Calculations on the etch step (*O)3Si(CH3) + HCl(g) → (*O)2SiCl(CH3) + *OH (HCl breaking the Si-O back bond) on α-cristobalite SiO₂(101) with 4.9 Si-CH₃ per 100 Å² (A_cell = 1.63 nm²) with HSE06-D3(BJ)//r2SCAN+rVV10 yield a calculated energy gap Eg of the thin slab with its surface states prior to the reaction of 7.37 eV, a slab valence band maximum (VBM) including surface states, relative to vacuum, before reaction of -8.13 eV, a vacuum-aligned LUMO level of the starting slab of -0.77 eV, a calculated band gap of the thin slab at the transition state, including surface states of 6.61 eV and a calculated thin-slab energy gap with the products still on the surface, taking surface states into account of 7.11 eV.